Computed values

ordered Mg0.5Cd0.5SnP2 [I-4, #82] | PBEsol+D3(BJ) (remark: doubtful: it includes the strain energy of another functional's geometry) | ΔE_mix vs. I-42d CdSnP2 and I-42d MgSnP2: -0.700 meV atom⁻¹